formula; space group; system; method; remark; result
In2CdTe2; P21/m; -; LDA; doubtful: it includes the strain energy of another functional's geometry; enthalpy of formation -0.13 eV per atom
TiCo4Pt; F-43m; -1.5% biaxial strain in the (111) plane; r2SCAN+rVV10; doubtful; mean atomic volume 12.0 Å³ per atom